Simulation summary

r²SCAN+rVV10 run on AuBO₃ [P2₁/c, #14] finished: depth of the monolayer valence band maximum below the vacuum level = 7.54 eV, monolayer electron affinity = 5.95 eV, layer thickness between outermost atomic planes = 1.65 Å, interlayer distance in the bulk crystal = 3.60 Å, shortest interlayer contact = 2.85 Å
CCSD(T) embedded in RPA+ run on rutile tin dioxide, Bᵢ diffusion, triply positive (remark: this method missed its lab check) finished: migration energy along the [0 0 1] direction = 1.03 eV
r²SCAN+rVV10 run on BaLaAgSe2S [Cmcm], (011) surface, ending in Ag over Se finished: surface energy = 0.62 J m-2
DFT (r2SCAN) run on Ca6TaO8 [Fm-3m] finished: cohesion energy calculated with SO coupling = 6.00 eV/atom
DFT (r2SCAN) run on CdAl₄As₄Se(011̄20) slab [R3m, #160], top layer CdAl₄As₄, then Se, from the bulk band edges finished: conduction band minimum below the vacuum level = 3.50 eV
r²SCAN+rVV10 with HSE06 band edges run on InP (indium phosphide), indium antisite on the phosphorus site (InP) finished: zero-phonon line (ZPL) for electron capture at q = +1 = 0.78 eV, structural relaxation energy after a defect of charge +1 captures an electron = 0.26 eV, mean phonon energy ħω for electron capture at q = +1 = 19 meV, lower bound on the HR factor for electron capture at charge +1 = 13.9, classical energy barrier to non-radiative electron capture by the defect in charge state +1 = 0.26 eV, luminescence band maximum for radiative capture of an electron by the defect with charge +1 = 0.52 eV
hybrid DFT (HSE06) run on Si (silicon), bismuth-gold pair (BiSi–AuSi) (remark: at or just beyond a band edge in HSE06) finished: (2+/+) defect level above the top of the valence band = -0.06 eV, (2+/+) defect level below the bottom of the conduction band = 1.20 eV, (-/2-) defect level above the top of the valence band = 1.14 eV, (-/2-) defect level below the bottom of the conduction band = 0.00 eV
r²SCAN+U run on MgZnMnF6 [P-31c], (10-11) surface, ending in F over F and Mg, from the bulk band edges finished: conduction band minimum below the vacuum level = 2.42 eV
DFT (r2SCAN) run on TiCoP [Pnma, #62], neutral cobalt vacancy defect (VCo), Co-rich chemical potentials finished: unrelaxed defect formation energy = 1.58 eV, change in net magnetisation = 0.0 μ_B
DFT (r2SCAN) run on Ag₂BeSiSe₄(110) slab [I4̄, #82], top layer a half layer of AgBe, then Se finished: surface energy = 0.54 J m-2
DFT (r2SCAN) run on Yb2O2Se [P-3m1], (0001) surface, ending in O over Yb finished: shift of the outer O atoms toward the vacuum, relative to the slab midplane = 0.04 Å
DFT (r2SCAN) run on monoclinic zirconia, tantalum-nitrogen pair (TaZr–NO) finished: lowest total energy found for defects 4.63 Å apart minus that of the nearest pair in the 0 charge state = 0.33 eV, lowest total energy found for defects 4.94 Å apart minus that of the nearest pair in the 0 charge state = 0.35 eV
r²SCAN+rVV10 with HSE06 band edges run on AgCuAl₂Te₄ [I4̄, #82], tellurium vacancy defect (VTe) finished: (2+/0) defect level above the top of the valence band = 0.11 eV, (2+/0) defect level below the bottom of the conduction band = 2.01 eV, (0/-) defect level above the top of the valence band = 1.24 eV, (0/-) defect level below the bottom of the conduction band = 0.88 eV, (-/2-) defect level above the top of the valence band = 1.64 eV, (-/2-) defect level below the bottom of the conduction band = 0.49 eV
DFT (r2SCAN) run on CsBC₃BrF₉(110) slab [P2₁3, #198], top layer F (out of CF), then a half layer of F, a half layer of F, a half layer of F, F, C (out of CF) and C finished: calculated surface band gap = 6.08 eV
r²SCAN with HSE06 band edges run on ZrOS (zirconium oxysulfide) [P2₁3, #198], sulfur vacancy defect (VS), Δμ at the growth limit of lowest defect ΔH_f (remark: further charges may be stable) finished: defect formation enthalpy with the Fermi energy at midgap = 0.97 eV
DFT (r2SCAN) run on NaIr₂P₂ [I4/mmm, #139] finished: heat of formation = -0.63 eV/atom
r²SCAN with HSE06 band edges run on beta-strontium cyanamide, nickel atom occupying a strontium lattice site (NiSr) finished: (+/0) defect level above the top of the valence band = 0.59 eV, (+/0) defect level below the bottom of the conduction band = 3.79 eV, (0/-) defect level above the top of the valence band = 2.82 eV, (0/-) defect level below the bottom of the conduction band = 1.56 eV, (-/2-) defect level above the top of the valence band = 3.60 eV, (-/2-) defect level below the bottom of the conduction band = 0.78 eV
DD-RSH-CAM run on BaSr₂MgSi₂O₈ [P3̄m1, #164], fluorine atom occupying an oxygen lattice site (FO), 2d (1/3, 2/3, z) with z = 1.0 finished: (+/-) defect level above the top of the valence band = 6.68 eV, (+/-) defect level below the bottom of the conduction band = 1.87 eV
DFT (r2SCAN) run on Pt₇Zn₁₂(100) slab [Pbam, #55], top layer Zn, then 2 Zn finished: work function Φ = 4.23 eV
hybrid DFT (HSE06) run on AgTaS₃ [Cmcm, #63], strontium atom occupying a silver lattice site (SrAg) finished: (+/0) defect level above the top of the valence band = 0.36 eV, (+/0) defect level below the bottom of the conduction band = 0.03 eV
r²SCAN with HSE06 band edges run on K₂AgSb₃O₉ [Pn3̄, #201], strontium atom occupying a silver lattice site (SrAg), Δμ at the growth limit of lowest defect ΔH_f finished: defect formation enthalpy with the Fermi energy at midgap = 0.74 eV
r²SCAN+rVV10 with HSE06 band edges run on GaSe₂ [P1, #1], gallium vacancy defect (VGa), Wyckoff position 1a (0, 0, 0) (remark: further charges may be stable) finished: no. of unpaired electrons for defect charge 0 = 1, no. of unpaired electrons for defect charge -1 = 0.00, no. of unpaired electrons for defect charge -2 = 1, no. of unpaired electrons for defect charge -3 = 0.00
DFT (r2SCAN) run on Ca₂MnPt₃(101̄1) slab [R3̄m, #166], top layer Pt, then Ca finished: work function Φ = 3.53 eV
DFT (r2SCAN) run on Ba3Sc2HfO9 [P-3m1], (0001) surface, ending in BaO3 over Hf finished: work function Φ = 4.99 eV